Computed values

Q: What does DFT (r2SCAN) give for Co2Si3 [P-3m1]?
A: The density is 5.81 g/cm³, the cohesive energy is 5.06 eV/atom and the states at Fermi level is 0.318 per eV per atom.

Task: estimate the DFT (r2SCAN) result for AgRuTaO5 [Imma].
Answer: volume 12.1 Å³/atom

Task: estimate the r2SCAN+U result for trigonal FeGaNiO5Zn [P3m1, no. 156].
Answer: computed band gap 1.06 eV

Task: estimate the DFT (PBEsol) result for the (101) surface of LuCoC [P21/c] (no spin).
Answer: surface energy 1.64 J/m2